At the r2SCAN meta-GGA level, Ba2CeO4 (I4/mmm) shows a net spin moment of 0.00 μ_B/atom.

At the r2SCAN meta-GGA level, the (-111) surface of Ta35WN18 (P1, no. 1) shows a surface formation energy of 2.87 J/m^2.

At the r²SCAN+rVV10 level, Rb2SnBr4 (Cmmm, no. 65) shows an elongation of the Wulff shape of 1.25, a flatness of the equilibrium crystal shape of 1.1, an area fraction of the dominant facet family in the Wulff shape of 66 %, a Wulff-averaged surface energy of 0.14 J/m^2 and a 5 nm particle formation energy of -1.414 eV atom⁻¹.

According to r2SCAN meta-GGA, PdSi9 (I-4m2, no. 119) has an atomic volume of 19.5 A^3/atom.